Calculated properties

Q: What does r²SCAN give for CsRbNa4Cu2S4 (space group Cmmm) (remark: doubtful: the cell and its end members may not have kept one structure)?
A: The alloy formation enthalpy from the I4/mmm parent compounds CsNa2CuS2 and RbNa2CuS2 is 0.773 meV per atom.